Simulation summary

1. Mo(NH)Cl₅ adsorbate on the mixed molybdenum/nitrogen termination of beta-Mo₂N(001): rev-vdW-DF2 (remark: some starts fell apart, so it may be short-lived) shortest bond from adsorbate Mo to surface Mo 3.27 Å, shortest bond from adsorbate Cl to surface Mo 2.40 Å, shortest bond from adsorbate N to surface Mo 1.99 Å, longest Mo-Cl bond length within the adsorbate 2.68 Å, Mo-N bond length within the adsorbate 1.90 Å, N-H bond length within the adsorbate 1.03 Å
2. P42/mnm phase of SnO₂ containing 1.7×10²¹ niobium atoms per cm³ in place of 6.25% of its tin atoms, non-SOC calculation, ordered array of neutral impurities, host at its undoped r2SCAN lattice constants: r2SCAN (remark: the same calculation in HSE06 missed its lab check; dopant states pin the Fermi level, so the carrier count is an estimate) rise of the absorption edge (undoped host with as many electrons in rigid bands) 0.747 eV, optical effective mass (undoped host with as many electrons in rigid bands) 0.309 m_e, unscreened plasma energy (undoped host with as many electrons in rigid bands) 1.21 eV
3. the aqueous half-reaction [Pt(OH)2(H2O)4]²⁺ + 2 H⁺ + 2 e⁻ ⇌ [Pt(H2O)4]²⁺ + 2 H2O: ωB97M-V/SMD//B3LYP-D4 with 12 explicit outer waters plus a DLPNO-CCSD(T) correction found without them (remark: the method's mean absolute error on like measurements is 0.09 V) standard reduction potential vs SHE 1.01 V
4. inward diffusion of B at the ferromagnetic Co(0001) surface, 2.1 B/nm², most stable site at depth ≤ 2.15 Å → most stable site at 2.15–4.3 Å depth: RPBE on rescaled rev-vdW-DF2 geometries (remark: not checked against measurements; a lower route may have been missed) overall barrier (without zero-point energy) 1.73 eV
5. amorphous Si₃N₄ with 4.3×10¹⁴ cm⁻² NH₂ and 4.3×10¹⁴ cm⁻² NH, reaction [C4H7O2]* + Hf(NMe2)4 → NMe2* + [C4H7O2]Hf(NMe2)3 (Hf(NMe2)4 = tetrakis(dimethylamido)hafnium) at a full inhibitor layer of butanoic acid (bound by nPrCOOH + NH2* → C4H7O2* + NH3; 4.3 per nm²), lateral cell area 1.16 nm², under 10 Pa of gas: transition-state theory on optB88-vdW//r²SCAN+rVV10 (remark: not checked against measurements; from a constrained structure, not a true saddle; its edge-sharing tetrahedra may be unusually reactive; one patch of a glass that a learned potential made; the final products' energy is unknown; the slab has a lower form; with estimated vibrations) log10 of the net rate per site in s⁻¹, ignoring competing reactions (150 °C) -54.0, log10 of the net rate per site in s⁻¹, ignoring competing reactions (250 °C) -45.0, log10 of the net rate per site in s⁻¹, ignoring competing reactions (350 °C) -38.8
6. surface reaction NH_ad → H_ad + N_ad on Ru(0001) in the presence of 9.8 coadsorbed NH per nm², simulation cell of 1.02 nm² in the surface plane: RPBE//rev-vdW-DF2 (remark: the layer rearranges into a higher form than its reference, and a lower one may exist) activation barrier from the adsorbed reactant 1.17 eV, reverse activation barrier from the separately adsorbed products 0.76 eV, energy of the transition state less that on the clean surface, both relative to the gas 1.35 eV
7. transition state of the gas-phase ligand exchange NbCl5 + SiH3N(CH3)2 → Nb(N(CH3)2)Cl4 + SiH3Cl, singlet-state reaction: ωB97X-D3(BJ) magnitude of the imaginary frequency 125 cm-1, total Hirshfeld charge on the first reactant's atoms 0.04 e
8. H adatom on Ir(111) precovered with 5.0 O atoms per nm², simulation cell of 1.61 nm² in the surface plane: r²SCAN+rVV10//rev-vdW-DF2 (remark: the same calculation in rev-vdW-DF2 missed its lab check on clean surfaces; the clean surface's cell may differ in width) change in adsorption energy from the clean surface (positive if weaker) 0.08 eV